First-principles data

Crystal; Symmetry; Case; Functional; Remark; Effective activation energy for diffusion along b via the Al antisite-vacancy pair at 300 °C (formation + migration) [eV]; Effective Ea of diffusion by the divacancy mechanism at 300 °C, b direction, sum of formation and migration energies [eV]; Q_eff for Al interstitial-mediated diffusion, ∥ b, 300 °C (E_f + Em) [eV]
Ni5Al3; Cmmm; 0.2 at.% off stoichiometry on the Ni-rich side, lattice constants a < b; r2SCAN + dilute-defect thermodynamics; "this method missed its lab check on diffusion in compounds; a lower path may exist"; 4.39; 3.78; 5.86